Mo on B's site in cubic BAs in F-43m was studied in HSE06, where its distance from the Mo atom to its nearest neighbour, As (charge 0) equals 2.31 Å, its displacement of the Mo atom from the lattice site (charge 0) equals 0.13 Å, its distance from the Mo atom to its nearest neighbour, As (charge -1) equals 2.28 Å and its displacement of the Mo atom from the lattice site (charge -1) equals 0.02 Å. A molybdenum dopant on a gallium site in zinc-blende gallium(III) arsenide in F-43m was studied in HSE06, where its distance from the Mo atom to its nearest neighbour, As (charge +1) equals 2.45 Å, its displacement of the Mo atom from the lattice site (charge +1) equals 0.11 Å, its distance from the Mo atom to its nearest neighbour, As (charge 0) equals 2.48 Å, its displacement of the Mo atom from the lattice site (charge 0) equals 0.06 Å, its distance from the Mo atom to its nearest neighbour, As (charge -1) equals 2.41 Å and its displacement of the Mo atom from the lattice site (charge -1) equals 0.00 Å.